Calculated properties

Crystal  Symmetry  System  Method  Remark  Total magnetic moment per atom [Bohr magnetons per atom]
orthorhombic MnSO4  Cmcm, No. 63  -  PBE+U  -  0.0
NbMoV2O8  Pmmm  +1.6% biaxial strain in the (001) plane  DFT-PBEsol  -  0.3
cubic CoFeCa2O6  Fm-3m, No. 225  on the lattice of Sr2FeCoO6  DFT-r2SCAN  -  0.6
hexagonal FeNbB  P-62m, No. 189  -  vdW-DF-cx  doubtful  0.0
Fe2CoNi  Pmmm  +2% biaxial strain in the (001) plane  DFT-PBE  -  1.7
rhombohedral Al2Fe3Mo3  R-3m, No. 166  on the lattice of Mo3Fe3Ga2  PW91  -  0.2
FeCoPt3Ni3  P-4m2  -  revPBE  -  1.1
monoclinic Cd4TiCaSb4  P2/m, No. 10  -1.2% uniaxial strain along [010]  DFT-PBEsol  -  0.2
SrInCrO4  Pnma  -  DFT-r2SCAN  -  0.0
rhombohedral CoIr  R-3m, No. 166  -2.4% biaxial strain in the (11-20) plane  DFT-PBEsol  -  0.0
monoclinic FeMnCd2F10  P21/c, No. 14  -  PBE+U  -  0.0
orthorhombic CrNO4  Cmcm, No. 63  -  DFT-r2SCAN  -  0.2
Fe2PtNi  Pmmm  -  DFT-PBEsol  -  1.6
cubic Pt6FeMn  Fm-3m, No. 225  -  DFT-PBE  -  1.1
rhombohedral SnFe3Si  R3m, No. 160  -  DFT-PBE  -  1.1
rhombohedral ordered GdGa0.5Al0.5O3  R-3, No. 148  -  DFT-PBE  -  1.4
tetragonal Ni2MnCo2Fe5  P4/mmm, No. 123  -3% uniaxial strain along [100]  DFT-PBEsol  -  1.9
trigonal VZr2HfSe8  P3m1, No. 156  -  rev-vdW-DF2  -  0.1
monoclinic ZrCrAgS4  P2/m, No. 10  -  DFT-r2SCAN  -  0.4
TiHf2NbO8  Cmm2  -  DFT-r2SCAN  -  0.1
monoclinic Sb2RuFeO6  C2/m, No. 12  -  DFT-PBE  -  0.5
DyCeFe2Si2  P4mm  +1% biaxial strain in the (001) plane, other dimensions held  DFT-PBEsol  -  0.8
orthorhombic Mn23La2Lu4  Imm2, No. 44  -  DFT-PBE  -  0.4
trigonal ReMoSe3Te  P3m1, No. 156  at 3 GPa  rev-vdW-DF2  -  0.1